{"formula": "zinc-blende ZnS", "sg": "F-43m", "case": "(110) surface, 9.5 Å film", "xc": "PET-MAD-S 1.6 (machine-learned potential)", "surface energy [J/m2]": 0.5}
{"formula": "Cd5S2SeTe2", "sg": "R3m", "case": "(11-20) surface, 4.3 Å film", "xc": "LAK", "remark": "doubtful: it includes the strain energy of another functional's geometry", "surface energy [J/m2]": 0.3}
{"formula": "TiPdSi2", "sg": "Pmc21", "case": "(010) surface, 9.5 Å film", "xc": "PBEsol", "surface energy [J/m2]": 1.6}
{"formula": "(001) tetragonal NbH surface", "sg": "No. 139", "case": "5.9 Å film", "xc": "PBE", "remark": "doubtful: it includes the strain energy of another functional's geometry", "surface energy [J/m2]": 2.4}
{"formula": "NaNO2", "sg": "Imm2", "case": "(010) surface, 13.5 Å film", "xc": "PBEsol+D3(BJ)", "remark": "doubtful: it includes the strain energy of another functional's geometry", "surface energy [J/m2]": 0.5}
{"formula": "(010) orthorhombic FeCo surface", "sg": "No. 65", "case": "8.0 Å film", "xc": "PBEsol", "surface energy [J/m2]": 2.6}
{"formula": "(11-20) rhombohedral In5P4As surface", "sg": "No. 160", "case": "4.2 Å film", "xc": "LDA", "remark": "doubtful: it includes the strain energy of another functional's geometry", "surface energy [J/m2]": 0.6}
{"formula": "(010) orthorhombic Pd5PtSi3 surface", "sg": "No. 38", "case": "5.6 Å film", "xc": "PET-OMat-S (machine-learned potential)", "surface energy [J/m2]": 1.4}
{"formula": "(111) fluorite-type CoSi2 surface", "sg": "No. 225", "case": "15.5 Å film", "xc": "optB86b-vdW", "remark": "doubtful: it includes the strain energy of another functional's geometry", "surface energy [J/m2]": 1.7}
{"formula": "YScN2", "sg": "P4/nmm", "case": "(100) surface, 5.0 Å film", "xc": "r²SCAN", "surface energy [J/m2]": 2.8}
{"formula": "(110) fct FePt surface", "case": "9.5 Å film", "xc": "PBEsol", "surface energy [J/m2]": 2.5}
{"formula": "(100) tetragonal In2SbAs surface", "sg": "No. 115", "case": "20.4 Å film", "xc": "SevenNet-l3i5 (machine-learned potential)", "surface energy [J/m2]": 0.3}
{"formula": "(11-20) trigonal Pb3SSeTe surface", "sg": "No. 156", "case": "6.6 Å film", "xc": "PBE", "surface energy [J/m2]": 0.4}
{"formula": "(110) cubic GaP surface", "case": "9.6 Å film", "xc": "LDA (VWN)", "remark": "doubtful: it includes the strain energy of another functional's geometry", "surface energy [J/m2]": 1.0, "observed": "surface energy 1.9 J/m² (zinc-blende, (110) face)"}
{"formula": "(11-20) rhombohedral PbSrF4 surface", "sg": "No. 166", "case": "8.3 Å film", "xc": "PBE", "remark": "doubtful: it includes the strain energy of another functional's geometry", "surface energy [J/m2]": 0.3}
{"formula": "(001) orthorhombic ZnMg2O3 surface", "sg": "No. 71", "case": "18.1 Å film", "xc": "SCAN", "remark": "doubtful: it includes the strain energy of another functional's geometry", "surface energy [J/m2]": 2.3}